First-principles data

Crystal; System; Functional; Remark; Areal number density of film Ti to electrode Ni contacts [per nm²]; Closest Ti(film)···Ni(electrode) contact [Å]; ⟨d⟩ of Ti(film)–Ni(electrode) contacts [Å]; Areal number density of film Zr to electrode Al contacts [per nm²]; Closest Zr(film)···Al(electrode) contact [Å]; ⟨d⟩ of Zr(film)–Al(electrode) contacts [Å]
metal–ferroelectric–metal stack (P4mm PbZr0.5Ti0.5O3 (001) film, NiAl (001) electrodes with Ni termination, short-circuited); 17 cation planes thick, ending in (Zr,Ti)O2, ordered alloy, CsCl-type NiAl strained to fit the film, abrupt single-domain model, at the interface that the polarization points away from; r2SCAN+rVV10; not checked against measurements; 12.6; 2.98; 2.98; 3.1; 3.43; 3.43